r²SCAN-D4/SMD//B3LYP-D4 run on the aqueous oxidation of the Si-H bond of Si(SiH3)2F-H (a cluster model of silicon) by H2O2 with HF, 3 further explicit waters, etchant at 1 mol/L, its parts already together, one-step oxidation (remark: this method missed its lab check) finished: Gibbs energy barrier at 25 °C (largest rise from the reactants or any minimum reached first) = 62.1 kJ/mol, log10 of the Eyring rate per bond in s⁻¹ (25 °C, 1 mol/L of preassociated etchant) = 1.9
PBE0-D3(BJ)/SMD//B3LYP-D4 run on the aqueous cleavage of the Si-Si bond of Si(SiH3)F2-SiH3 (a cluster model of silicon) by OH⁻, 3 further explicit waters, etchant at 1 mol/L, an alternative to the lowest path found, associative path (remark: this method missed its lab check) finished: Gibbs energy barrier at 25 °C (largest rise from the reactants or any minimum reached first) = 43.7 kJ/mol
ωB97M-V/C-PCM//B3LYP-D4 run on OH⁻ attack on the germanium model cluster GeH(GeH3)2-H in water with cleavage of the Ge–H bond, 6 additional explicit water molecules, 1 M etchant, direct pathway without adduct formation (remark: this method missed its lab check; ωB97M-V's barriers for Ge and SiGe are far above those from measured etch rates) finished: Gibbs energy barrier at 25 °C (largest rise from the reactants or any minimum reached first) = 126.4 kJ/mol, log10 of the Eyring rate per bond in s⁻¹ (25 °C, 1 mol/L of etchant) = -9.4
DLPNO-CCSD(T)/CBS//B3LYP-D4 plus ωB97M-V/SMD solvation run on splitting of SiF3-H at the Si-H bond by F⁻ under aqueous conditions, 3 additional explicit water molecules, 1 M etchant, associative mechanism (remark: this method missed its lab check) finished: Gibbs energy barrier at 25 °C (largest rise from the reactants or any minimum reached first) = 88.3 kJ/mol, log10 of the Eyring rate per bond in s⁻¹ (25 °C, 1 mol/L of etchant) = -2.7
ωB97M-V/SMD//B3LYP-D4 run on the aqueous cleavage of the Si-H bond of Si(OH)3-H by water, 3 further explicit waters, in pure water, associative path (remark: this method missed its lab check) finished: Gibbs energy barrier at 25 °C (largest rise from the reactants or any minimum reached first) = 105.9 kJ/mol, log10 of the Eyring rate per bond in s⁻¹ (25 °C, in pure water) = -5.8
ωB97M-V/C-PCM//B3LYP-D4 run on the aqueous cleavage of the Si-O bond of SiF3-OSiH3 (a cluster model of SiO2) by water (helped by NH3), 3 further explicit waters, etchant at 1 mol/L, associative path (remark: this method missed its lab check) finished: Gibbs energy barrier at 25 °C (largest rise from the reactants or any minimum reached first) = 69.2 kJ/mol, log10 of the Eyring rate per bond in s⁻¹ (25 °C, 1 mol/L of etchant) = 0.7
ωB97M-V/SMD//B3LYP-D4 run on aqueous cleavage of the Si-N bond of Si(NHSiH3)2F-NHSiH3 (a cluster model of silicon nitride) by water (helped by NH4⁺), 3 additional explicit water molecules, 1 M etchant, associative mechanism (remark: this method missed its lab check; ωB97M-V's Si-N barriers are far below those from measured etch rates) finished: Gibbs energy barrier at 25 °C (largest rise from the reactants or any minimum reached first) = 69.3 kJ/mol, log10 of the Eyring rate per bond in s⁻¹ (25 °C, 1 mol/L of etchant) = 0.7, log10 of the second-order Eyring rate constant per bond in L mol⁻¹ s⁻¹ (25 °C, dilute limit) = 0.7
ωB97M-V/SMD//B3LYP-D4 run on aqueous cleavage of the Si-N bond of Si(NH2)2(OH)-NHSiH3 (a cluster model of silicon nitride) by water (helped by acetic acid), 3 additional explicit water molecules, 1 M etchant, associative pathway, not the lowest path found (remark: this method missed its lab check; ωB97M-V's Si-N barriers are far below those from measured etch rates) finished: Gibbs energy barrier at 25 °C (largest rise from the reactants or any minimum reached first) = 63.4 kJ/mol
ωB97M-V/SMD//B3LYP-D4 run on hydrolysis of the Si–O bond in the SiO2 cluster model Si(OSiH3)3-OSiH3 by H2O in aqueous solution, 3 additional explicit water molecules, pure water, associative mechanism (remark: this method missed its lab check) finished: Gibbs energy barrier at 25 °C (largest rise from the reactants or any minimum reached first) = 89.0 kJ/mol, log10 of the Eyring rate per bond in s⁻¹ (25 °C, in pure water) = -2.8
PBE0-D3(BJ)/SMD//B3LYP-D4 run on the aqueous cleavage of the Sn-O bond of Sn(CH3)(OH)2-OSn(OH)2CH3 (a cluster model of a tin-oxo resist) by two HF, 3 further explicit waters, etchant at 1 mol/L, its parts already together, an alternative to the lowest path found, a path on which the metal first binds the new group (remark: this method missed its lab check; rough, as a constrained structure stands in for a saddle; the metal has fewer neighbors than in many solids, so may react far more easily than its film; the metal may hold too few waters; ωB97M-V's barriers on metals are below measured ones; forms with a further bridge, which can be much lower, were left out) finished: Gibbs energy barrier at 25 °C (largest rise from the reactants or any minimum reached first) = 32.8 kJ/mol
PBE0-D3(BJ)/SMD//B3LYP-D4 run on reaction of water with Ge(GeH3)(OH)2-H (a cluster model for germanium) that breaks the Ge-H bond in aqueous solution, in pure water, 3 extra waters treated explicitly, direct reaction without adduct formation, not the most favorable pathway found (remark: this method missed its lab check; ωB97M-V's barriers for Ge and SiGe are far above those from measured etch rates) finished: Gibbs energy barrier at 25 °C (largest rise from the reactants or any minimum reached first) = 139.7 kJ/mol
ωB97M-V/C-PCM//B3LYP-D4 run on the aqueous cleavage of the Ti-N bond of Ti(NH2)3-NHTi(NH2)3 (a cluster model of a nitrogen-rich nitride of Ti) by acid hydrolysis with H3O⁺, 3 further explicit waters, etchant at 1 mol/L, hydrolysis (remark: this method missed its lab check; the metal has fewer neighbors than in many solids, so may react far more easily than its film; the metal may hold too few waters; ωB97M-V's barriers on metals are below measured ones; forms with a further bridge, which can be much lower, were left out) finished: Gibbs energy barrier at 25 °C (largest rise from the reactants or any minimum reached first) = 46.0 kJ/mol, log10 of the Eyring rate per bond in s⁻¹ (25 °C, 1 mol/L of etchant) = 4.7